Calculated properties

Within optB88-vdW//rev-vdW-DF2, Si3H8* + Cl* → SiH3SiH2SiH2* + HCl* on Si-terminated NbSi2(10-12) with a Cl precoverage of 9.1 per nm² (supercell area of 1.53 nm²) (remark: the same calculation in rev-vdW-DF2 missed its lab check on clean surfaces' barriers; the surface itself rearranges; the layer rearranges into a lower form than its reference; the layer rearranges into a higher form than its reference, and a lower one may exist; the layer has a lower arrangement that the search missed; the barrier may be too high, as the path starts above the reactants' lowest state; the search may have missed a lower arrangement of the layer; may include a further rebuilding of the surface) is found to have a reverse activation energy relative to the separately adsorbed products of 2.01 eV.

An In atom (bonded to 6 O and 1 H; to 6 O without the defect; 2.01 Å from the defect) at interstitial H (charge -1; as H on metal; nearest metals Zn at 1.9 Å, In at 2.0 Å, Zn at 2.1 Å, Zn at 2.8 Å and In at 3.3 Å) in amorphous InZnO_x (In/Zn = 2/1) was studied in r²SCAN (remark: not checked against measurements; a learned potential made the glass; usually not the lowest form at this charge; without the cell's charged background, about 0.2 eV higher per unit of positive charge; with the core hole its sign may differ), where its initial-state contribution to the In 1s binding energy shift from the average over In atoms in the defect-free film equals 0.01 eV and its change in the atom's initial-state In 1s binding energy on introducing the defect equals -0.20 eV.

The recoil ejection of Br from the surface of (0001) surface of ruthenium, initially bare, with 1.3 bromine atoms added per square nanometer (PKA: outermost Br with 3 Br–Ru bonds to the surface, E_PKA = 3.94 eV, direction: outward normal, cell: 0.76 nm², temperature: 0 K, one trajectory) was studied in r2SCAN molecular dynamics, where its E⊥(Br) at t = 17.17 fs equals 3.33 eV, its E⊥(Br) at t = 37.62 fs equals 2.33 eV, its E⊥(Br) at t = 62.57 fs equals 1.50 eV, its E⊥(Br) at t = 88.28 fs equals 1.00 eV and its E⊥(Br) at t = 124.07 fs equals 0.69 eV.

Within HSE, a near-interface Si dangling bond (three N neighbours) with an extra S, Si3N4 on polar-face GaN (1.0 Å deep in a-Si3N4 on N-face GaN (000-1), interface 2) (remark: one site in one model; a metastable level; a lower structure may be missing; the passivant also bonds to other atoms; its rebonding leaves an atom further out short of a bond; involves a charge at which the stack's own anions bond to each other; this method missed its lab check) is found to have an Et − Ev (+1/0), GaN of 2.51 eV.

Na on Al's site in InAl3P4 in P-43m (an ordered alloy) was studied in DD-RSH-CAM, where its (1+/0) level relative to the valence band maximum equals 0.23 eV, its (1+/0) level's depth below the conduction band minimum equals 2.31 eV, its (0/1−) level relative to the valence band maximum equals 0.78 eV, its (0/1−) level's depth below the conduction band minimum equals 1.77 eV, its (1−/2−) level relative to the valence band maximum equals 1.13 eV and its (1−/2−) level's depth below the conduction band minimum equals 1.42 eV.

The band of the Si-O stretch of OH bonded to Si (one mode per cell) at the reacting site after the step O-H* + Hf(NEt2)4 → O-Hf(NEt2)3* + HNEt2 on α-cristobalite SiO2(101) with a single-silanol density of 4.9 nm⁻² (1.6 nm² surface cell) was studied in r2SCAN+rVV10 (remark: such values missed their lab check in r2SCAN+rVV10; the product may have lower forms), where its vibrational frequency in the harmonic approximation equals 978 cm⁻¹ and its harmonic wavenumber after deuteration (H → D) equals 973 cm⁻¹.

interstitial H near the interface of amorphous ZrO2 on amorphous Al2O3 (1.4 Å into the amorphous Al2O3 from interface 2, bonded to 1 O at charge +1, bonded to 1 Zr at charge -1) was studied in TASK (remark: one site in one model; shallow levels aren't counted; includes a wider rearrangement of the stack; its depth differs with its charge), where its equilibrium trap charge state with EF at Ev of a-ZrO2 equals 1 e and its stable charge state at the CBM of amorphous ZrO2 equals -1 e.

Within r²SCAN, an O atom (bonded to 2 In and 2 Zn; 3.38 Å from the defect) at interstitial H (charge -1; as a hydroxyl; nearest metals Zn at 2.5 Å, Zn at 2.7 Å, In at 2.8 Å, In at 2.8 Å and In at 2.9 Å) in amorphous In-Zn oxide (In:Zn = 5:1) (remark: such values missed their lab check; a learned potential made the glass; it may ionize in a larger cell; metals trap two of the electrons, and in HSE06 such forms are almost never as stable as charge +1) is found to have a nuclear quadrupole coupling constant C_Q of ¹⁷O of -2.92 MHz and a quadrupolar asymmetry of 0.71.

Nb on Ga's site in CuAu-I ordered InGaAs2 in P-4m2 (an ordered alloy, in its lowest form at each charge) was studied in HSE (remark: not checked against measurements), where its E_f(strained) − E_f(unstrained) for q = +1 at EF = E_VBM, hydrostatic ΔV/V0 = -1.5% equals 49 meV, its E_f(strained) − E_f(unstrained) for q = +1 at EF = E_VBM, hydrostatic ΔV/V0 = +1.5% equals -46 meV, its change in defect formation energy at -2% biaxial strain in the (001) plane for charge state +1, with the Fermi level at the VBM equals 176 meV, its change in defect formation energy at +2% biaxial strain in the (001) plane for charge state +1, with the Fermi level at the VBM equals -134 meV, its strain-induced shift in formation energy, uniaxial stress along tetragonal [100], -1% strain, q = +1, EF = E_VBM equals 80 meV and its strain-induced shift in formation energy, uniaxial stress along tetragonal [100], +1% strain, q = +1, EF = E_VBM equals -8 meV.

The O atom (of those within 4 Å) whose 1s level changes most at an O vacancy holding one H (charge +1) in In-Ga-Zn oxide (amorphous, 1:3:2 metal atomic ratio) was studied in LAK on r2SCAN geometries (remark: such values missed their lab check; a learned potential made the glass; some sites include a lasting rearrangement of the glass), where its mean absolute nuclear quadrupole coupling constant C_Q of oxygen-17 across 24 sites equals 3.93 MHz, its unsigned ¹⁷O QCC (C_Q), min. over 24 sites equals 1.34 MHz, its max abs(C_Q) of ¹⁷O over 24 sites equals 6.04 MHz, its 1σ width of the distribution of oxygen-17 quadrupolar coupling (C_Q) magnitudes over 24 sites equals 1.37 MHz and its mean absolute ¹⁷O NQCC (C_Q) for the 6 sites with a first coordination shell of 2 Ga and 1 Zn equals 4.81 MHz.

Within r2SCAN+rVV10 on rev-vdW-DF2 geometries, an ordered monolayer of the thiol C18H38S (R-SH → RS* + ½ H2, R = octadecyl) on bare (100)-oriented TiC surface (coverage 5.36 molecules nm⁻², 1 per surface cell) (remark: not checked against measurements) is found to have a ΔE_rxn per molecule (vs uncoated surface + gas, negative if favourable) of -2.08 eV and a work function of the bare surface of 4.54 eV.

An N atom (bonded to 2 C and Zr, and to Ta of the surface; N-C 1.47 to 1.48 Å, N-Zr 2.33 Å, N-surface Ta 2.33 Å; one of 2 alike) of intact adsorbed Zr(NEtMe)4 on clean cubic TaN(100) in a distorted geometry (adsorption density 0.65 nm⁻²) was studied in r2SCAN ΔSCF on r2SCAN+rVV10 geometries (remark: its lab check passed, but had no case like this; the thin slab distorts; the surface is metastable, as it has a lower form; the slab is probably too thin, so it may be 0.4 eV off), where its initial-state component of the N 1s binding energy shift with respect to the substrate line equals -0.46 eV.

the gas-phase protolysis MoH2(EtCp)2 + N2H4 → MoH2(NH2NH)(EtCp) + EtCpH (EtCpH: 1-ethylcyclopentadiene) was studied in transition-state theory with Eckart tunneling on PW6B95-D3(BJ)//ωB97X-D3(BJ) (remark: the same calculation in ωB97M-V missed its lab check on rates), where its common logarithm of the high-pressure limiting rate coefficient in cm³ molecule⁻¹ s⁻¹ at 100 °C equals -37.7, its common logarithm of the high-pressure limiting rate coefficient in cm³ molecule⁻¹ s⁻¹ at 200 °C equals -33.0, its common logarithm of the high-pressure limiting rate coefficient in cm³ molecule⁻¹ s⁻¹ at 300 °C equals -29.9 and its common logarithm of the high-pressure limiting rate coefficient in cm³ molecule⁻¹ s⁻¹ at 400 °C equals -27.6.

Within r2SCAN+rVV10, an isolated Ag adatom on Al(111) under 1.5% biaxial tensile strain (remark: this method missed its lab check on metal adatoms) is found to have an adsorption energy relative to the free atom (negative = bound) of -2.440 eV.

Within r2SCAN+rVV10, the Mo/o-ZrO2/Mo stack in short circuit ((001)-oriented Pca2_1 film, (110)-oriented metal) (8 cation planes thick, bcc Mo strained to fit the film, abrupt single-domain model, polarization counted from cubic fluorite, with 1/2 O added and 1/2 H added for each outermost cation at its top interface, polarized away from the top interface) (remark: the same calculation in HSE06 missed its lab check) is found to have an n-type Schottky barrier with polarisation pointing away from the interface of 1.25 eV, an electron Schottky barrier height with polarization pointing toward the interface of 1.38 eV, a hole injection barrier at the electrode from which the polarization points away of 3.15 eV and a hole injection barrier at the electrode to which the polarization points of 3.02 eV.

A B–Hf defect pair (B_Al–Hf_Al) in 2H-aluminum nitride (charge 0, spin 1/2, about C1 symmetry, nucleus: Hf with 5 N at 2.06 to 2.82 Å, part of the defect and with the most spin) was studied in r2SCAN on HSE06 geometries (remark: hardly checked against measurements for such a metal; the orbital term is left out, and may be large; the isotropic part lacks core polarization), where its ¹⁷⁷Hf Fermi contact hyperfine interaction equals 62.4 MHz and its dipolar ¹⁷⁷Hf hyperfine coupling constant T (A∥ = a_iso + 2T) equals 9.41 MHz.

thermal ALD of Mo5Si3 on Si-terminated Mo5Si3(110) from Mo(C6H6)2, then SiHCl3, then H2 (doses: 10 Pa for 2 s then 100 Pa for 10 s then 100 Pa for 10 s, with 5 s purges) was studied in a mean-field microkinetic model on RPBE//rev-vdW-DF2 (worse than guessing on published processes) (remark: this model missed its lab check; the model has no sink for the precursor's carbon, so any that stays limits growth; some by-products' volatility is assumed; no growth of Mo5Si3; that may be false, as this functional puts deposition too far uphill), where its net Mo GPC at 400 °C equals 0.00 atoms/nm² and its net Si GPC at 400 °C equals 0.071 atoms/nm².

Within r2SCAN on HSE06 geometries, Al on Hf's site next to interstitial H in HfZrO4 in Pc (polar orthorhombic phase, Hf and Zr in alternate (001) planes, charge -1, spin 1/2, about C1 symmetry, nucleus: Zr with 7 O at 2.07 to 2.25 Å, 3.54 Å from the atom with the most spin) (remark: hardly checked against measurements for such a metal; this charge is never the stable one; the orbital term is left out, and may be large; the isotropic part lacks core polarization; in a test radical the isotropic part was over 25% off the all-electron value) is found to have an axial hyperfine parameter b of ⁹¹Zr (defined by A∥ = a + 2b) of 1.47 MHz.

An ordered monolayer of the phosphonic acid C6H7O3P (R-PO(OH)2 → RPO3H* + ½ H2, R = phenyl) on bare Pd(111) substrate (coverage 5.09 molecules nm⁻², 2 per surface cell) was studied in BEEF-vdW on rev-vdW-DF2 geometries (remark: this kind of calculation missed its lab check; r2SCAN+rVV10's magnetism here may be an artefact; such changes were mostly too negative; without spin, though the layer may be magnetic), where its work function change upon coating equals -1.71 eV.

An O–H defect pair (O_P–H_i) in zinc blende indium phosphide in No. 216 (charge +1, spin 1/2, about C3v symmetry, nucleus: In with 1 O at 2.39 Å, 3 P at 2.52 to 2.55 Å and 1 H at 2.70 Å, 2.7 Å from the atom with the most spin, mean of 3 alike) was studied in r2SCAN on HSE06 geometries (remark: this charge is never the stable one; the isotropic part lacks core polarization; in a test radical the isotropic part was over 25% off the all-electron value), where its indium-115 isotropic HFC constant equals 41.0 MHz and its ¹¹⁵In anisotropic HF coupling A_aniso (A∥ = A_iso + 2A_aniso) equals 10.0 MHz.

Within B3LYP-D4/C-PCM with no outer waters, aqueous [Cd(C3H4N2)2(H2O)4]²⁺ (octahedral, singlet, ligand bound by 2 ring N, protonated at ring N ×2; ligand, in any protonation state: imidazole) is found to have a harmonic frequency of the highest-energy normal mode of 3833 cm⁻¹.

the gas-phase protolysis ScCp2Cl + HI → ScCp2I + HCl was studied in collision-limit rate theory on ωB97M-V//ωB97X-D3(BJ) (remark: this method missed its lab check on rates; no saddle was found, and the real rate may be far lower), where its log10 of an upper limit on the reaction probability per collision at 100 °C in the high-pressure limit equals -0.7, its log10 of an upper limit on the reaction probability per collision at 200 °C in the high-pressure limit equals -0.6, its log10 of an upper limit on the reaction probability per collision at 300 °C in the high-pressure limit equals -0.6 and its log10 of an upper limit on the reaction probability per collision at 400 °C in the high-pressure limit equals -0.6.

The removal of one surface atom as SiBr4(g) on Br-for-H exchanged 4H-SiC(000-1) (12.2 per nm²) starting from one H on every top C (0.98 nm² supercell) was studied in r2SCAN+rVV10 (remark: not checked against measurements; a rebuilt layer, which a real surface needn't reach; an upper bound; on the hexagonally stacked one of this polytype's two terraces), where its E_removal (easiest site found, any ligands from the surface) equals -0.32 eV.

Within PBE0-D3(BJ)/SMD//B3LYP-D4, the aqueous-phase reaction of H2O with SiH(SiH3)2-SiH3 (Si cluster model) that breaks the Si-Si bond (associative mechanism, in pure water, 6 extra water molecules treated explicitly) (remark: this method missed its lab check; in ωB97M-V/SMD it lies below a neighboring minimum, so is no barrier from that side) is found to have a ΔG‡(TS1) relative to separated reactants (Si–O formation + 2 H transfers, 25 °C) of 99.3 kJ/mol.

Within ωB97M-V//r2SCAN+rVV10, MeOH adsorbed on fluorinated hexagonal La2O3(0001), with 15.0 F per nm² (molecularly adsorbed at 0.83 per nm²) (remark: not checked against measurements; one of several forms of this termination; the surface is metastable, as it has a lower form; a bond of the surface opens) is found to have an E_ads (negative for stable adsorption) of -0.85 eV.

the reaction Al(C2H5)(hfac)* → Al(hfac)* + C2H5* on Al/Cu-terminated θ-CuAl2(101) (hfac: hexafluoroacetylacetonate) was studied in harmonic transition-state theory on RPBE//rev-vdW-DF2, where its log10 of the rate constant of the forward reaction in s⁻¹ at 200 °C equals 4.0, its log10 of the rate constant of the forward reaction in s⁻¹ at 300 °C equals 5.5, its log10 of the rate constant of the forward reaction in s⁻¹ at 400 °C equals 6.6 and its lg(k_rev/s⁻¹) at 300 °C, site-normalised, unit coverages equals 9.0.

Within r2SCAN on r2SCAN+rVV10 geometries, a C atom (in C6H14NSi; bonded to H, N and 2 C; one of 2 alike) of reacted SiH3(NiPr2) (split into C6H14NSi (on Pt) and 3 × H (on Pt)) on adsorbate-free Pt(111) (adsorption density 0.94 nm⁻²) (remark: other products may be lower) is found to have a Q_Bader of C (ground state) of 0.38 e and a spread of initial-state C 1s binding-energy shifts over like sites (maximum minus minimum) of 0.06 eV.

Within LAK on r2SCAN geometries, an O atom (bonded to 3 Ga; 3.85 Å from the defect) at an O vacancy (charge +2; the missing O was bonded to 3 Ga; nearest metals Ga at 1.9 Å, Ga at 1.9 Å, Ga at 2.0 Å, Ga at 3.5 Å and Ga at 3.6 Å) in amorphous In-Ga oxide (In:Ga = 1:5) (remark: such values missed their lab check; a learned potential made the glass) is found to have a nuclear quadrupole coupling constant C_Q of ¹⁷O of 4.41 MHz.

interstitial hydrogen in amorphous tin zinc oxide (Sn:Zn = 1:2) (q = +1, O–H configuration, O bonds to Zn/Sn/Zn of 2.01/2.14/2.26 Å, second-shortest H–O distance 2.35 Å) was studied in r²SCAN (remark: a learned potential made the glass; this method's wavenumbers just missed their lab check), where its harmonic O–H stretch wavenumber equals 3685 cm⁻¹, its O-H bond length equals 0.970 Å and its Bader atomic charge of H equals 0.58 e.

A Bi–Si defect pair (Bi_Si–Si_i) in silicon-I (total magnetic moment 1 μB for q = +2 and 0 μB for q = +1, metastable configuration at q = +2) was studied in r²SCAN (remark: one charge is never the lowest (negative U); the pair isn't bound at some charges; one vibration describes it poorly; such values missed their lab check), where its mean number of phonons emitted (Huang–Rhys factor) on relaxing in charge state +2 from the charge +1 geometry equals 17, its accepting-mode phonon energy ħΩ for charge state +2, along the +2/+1 configuration coordinate equals 24 meV and its accepting-mode phonon energy ħΩ for charge state +1, along the +2/+1 configuration coordinate equals 18 meV.

An In atom (bonded to 6 O; 3.51 Å from the defect) at an O vacancy (charge +2; the missing O was bonded to 2 In and 1 Ga; nearest metals Ga at 2.2 Å, In at 2.5 Å, Ga at 2.5 Å, In at 2.9 Å and In at 3.5 Å) in amorphous In-Ga oxide (In:Ga = 1:2) was studied in r²SCAN (remark: not checked against measurements; a learned potential made the glass; without the cell's charged background, about 0.2 eV higher per unit of positive charge; with the core hole its sign may differ), where its initial-state contribution to the In 1s binding energy shift from the average over In atoms in the defect-free film equals -0.20 eV and its change in the atom's initial-state In 1s binding energy on introducing the defect equals 0.08 eV.

The Sc–vacancy pair moving on the Mg sublattice in periclase (magnesium oxide) (path: the lowest for long-range travel, charge -1) was studied in r²SCAN (remark: not checked against measurements), where its migration energy ΔEm equals 2.99 eV, its activation volume for migration (positive when the barrier increases with pressure) equals 3.9 Å3, its strain derivative of the migration barrier for biaxial strain in the (001) plane (tensile positive), minimum over orientations equals -159 meV/%, its highest slope of migration energy vs. tensile biaxial strain in the (001) plane among hop orientations equals -5 meV/%, its smallest signed change in migration barrier per unit tensile strain over all orientations, uniaxial stress along [110] equals -201 meV/% and its max. dE_m/dε over orientations (uniaxial stress ∥ [110], tensile ε > 0) equals 49 meV/%.